Simulation summary

Within r²SCAN, the neutral $\mathrm{Ir_{Ru}}$ defect in Ge1 Ir1 Mg1 Ru1 (space group F-43m) (32-atom host supercell) is found to have a D(E) averaged from about 0.4 eV below to about 0.4 eV above E$_{F}$ of 0.315 states/eV per atom.
Fe1 Ga1 Ge1 (space group Fddd) was studied in HSE06, where its D(E) averaged from about 0.4 eV below to about 0.4 eV above E$_{F}$ equals 0.333 states/eV per atom, its spin polarization near E$_{F}$ equals -9.08 % and its largest atomic spin magnetic moment equals 2.638 Bohr magnetons.
The $\mathrm{Nb_{Zr}}$ defect in Cu1 Ni1 Zr4 (space group I422) (1 of 16 replaced) was studied in HSE06 (remark: doubtful: the cells may differ in a second way, such as a distortion that only some of them made, so their differences needn't come from the stated change), where its D(E) averaged from about 0.4 eV below to about 0.4 eV above E$_{F}$ equals 0.786 states/eV per atom.
The $\mathrm{Sb_{Si}}$ defect in Pt3 Si2 Sr1 (space group P6/mmm) (Sb doping level: 16.7%) was studied in r²SCAN+SOC, where its D(E) averaged from about 0.4 eV below to about 0.4 eV above E$_{F}$ equals 0.450 states/eV per atom.
NbWCl8 (space group C2) was studied in rev-vdW-DF2, where its D(E) averaged from about 0.4 eV below to about 0.4 eV above E$_{F}$ equals 0.448 states/eV per atom and its mixing enthalpy with respect to C2/m WCl$_{4}$ and C2/m NbCl$_{4}$ equals 11.76 meV atom⁻¹.
Within HSE06, Cu1 Pt12 Rh3 (space group P4/mmm) is found to have a D(E) averaged from about 0.4 eV below to about 0.4 eV above E$_{F}$ of 1.054 states/eV per atom.
Within LDA, the $\mathrm{Pb_{Si}}$ defect in Bi1 Si2 Ti5 (space group Fmmm) (1 of 8 replaced) is found to have a D(E) averaged from about 0.4 eV below to about 0.4 eV above E$_{F}$ of 1.046 states/eV per atom.
The neutral $\mathrm{Li_{i}}$ defect in Pt3 S3 Se1 Te2 (space group P3m1) (36-atom host supercell) was studied in WC, where its D(E) averaged from about 0.4 eV below to about 0.4 eV above E$_{F}$ equals 0.330 states/eV per atom.
Within HSE06, Al9 Nb2 Ti1 (space group Fmmm) is found to have a D(E) averaged from about 0.4 eV below to about 0.4 eV above E$_{F}$ of 0.233 states/eV per atom.
Pt1 S2 Sn1 Te2 (space group P3m1) was studied in r²SCAN-L, where its D(E) averaged from about 0.4 eV below to about 0.4 eV above E$_{F}$ equals 0.266 states/eV per atom.
The $\mathrm{Cu_{Ni}}$ defect (site 1 of 5) in Co1 Fe3 Ni12 (space group P4/mmm) (Cu doping level: 8.33%) was studied in TM, where its D(E) averaged from about 0.4 eV below to about 0.4 eV above E$_{F}$ equals 0.928 states/eV per atom, its spin polarization near E$_{F}$ equals -66.17 %, its total magnetic moment per cell equals 18.06 Bohr magnetons and its largest atomic spin magnetic moment equals 2.935 Bohr magnetons.
CaMg6Cu6 (space group C2/m) was studied in SG4, where its D(E) averaged from about 0.4 eV below to about 0.4 eV above E$_{F}$ equals 0.413 states/eV per atom.